{"formula": "Mg2ZnCdPt2O8", "sg": "Imm2, orthorhombic", "xc": "PBEsol", "longitudinal speed of sound in a polycrystal [km/s]": 5.258, "transverse speed of sound in a polycrystal [km/s]": 2.528, "elastic Debye temperature [K]": 374.2}
{"formula": "Cs2TlVSe4", "sg": "I-42m, tetragonal", "xc": "r2SCAN", "remark": "without LO-TO splitting", "top optical phonon [cm-1]": 380}
{"formula": "HfTi2Zn", "sg": "P4/mmm", "xc": "PBEsol", "remark": "doubtful", "mean Fermi velocity [10⁵ m/s]": 2.036}
{"formula": "Hg8S3SeTe4", "sg": "P3m1", "xc": "Stillinger-Weber (force field)", "shear modulus (Hill average) [GPa]": 16.19, "Young's modulus (Hill average) [GPa]": 43.80, "elastic constant C11 [GPa]": 69.65, "elastic constant C12 [GPa]": 39.63, "elastic constant C13 [GPa]": 37.30, "elastic constant C33 [GPa]": 80.07}
{"formula": "SrCaI3Br", "sg": "C2/m, monoclinic", "xc": "MACE-MPA-0+D3(BJ) (machine-learned potential)", "energy of formation [eV/atom]": -2.11}
{"formula": "ZnCd4S2Se3", "sg": "R3m, rhombohedral", "xc": "PET-MAD-S 1.6 (machine-learned potential)", "shear modulus (Hill average) [GPa]": 16.92, "Young's modulus (Hill average) [GPa]": 45.93, "elastic constant C11 [GPa]": 77.51, "elastic constant C12 [GPa]": 40.86, "elastic constant C13 [GPa]": 37.96, "elastic constant C33 [GPa]": 96.31}
{"formula": "GeSSe", "sg": "P-3m1, trigonal", "case": "in the unit cell of HfSSe", "xc": "r2SCAN+rVV10", "theoretical smallest direct gap [eV]": 0.705}
{"formula": "ScCu5", "sg": "F-43m, cubic", "xc": "HSE06", "remark": "doubtful: it includes the strain energy of another functional's geometry", "energy of formation [eV/atom]": -0.14}